First-principles data

PBEsol ΔSCF on r2SCAN+rVV10 geometries predicts that an Al atom (bonded to 9 Cu of the surface) of the adsorbed product of the step AlMe* → Al* + Me* (earlier: AlMe3 monomer dissociates at its bond to Me, then the fragment gives Me to the face) on Cu(111) (clean surface) (areal coverage of 1.14 per square nanometer) (remark: its lab check passed, but had no case like this; its calibration, in a metal, may not carry over; the product may have lower forms) has an Al 2p3/2 BE (vs. EF, one-point calibration to experiment) of 72.49 eV.
harmonic transition-state theory on rev-vdW-DF2 predicts that AlHI* → AlI* + H* over the clean Al-terminated D023-ZrAl₃(110) surface (remark: this method missed its lab check on barriers) has a 200 °C forward rate constant, log10(k/s⁻¹) of 10.8, a 300 °C forward rate constant, log10(k/s⁻¹) of 11.3, a 400 °C forward rate constant, log10(k/s⁻¹) of 11.6 and a 300 °C reverse rate constant per site at unit coverages, log10(k/s⁻¹) of 11.7.